First-principles data

Sc₃HfGeSi₇ (Pmm2) by r2SCAN -> bulk modulus B0 101 GPa